DFT results

formula & symmetry & system & method & calculated widest band gap in the vicinity of the Fermi level [eV] & calculated energy gap between occupied and unoccupied states [eV] \\
\hline
Hf$_3$ZrO$_8$ & I$\bar{4}$2m, No. 121 & Zr$_{\mathrm{Hf}}^{0}$ defect (site 2 of 2), supercell of 24 atoms & LDA & 4.191 & 4.191 \\
In$_2$Ga$_3$P$_3$As$_2$ & Cm, No. 8 & In$_{\mathrm{Ga}}^{0}$ defect (next to 1 As and 3 P), supercell of 30 atoms & LDA & 0.830 & 0.830 \\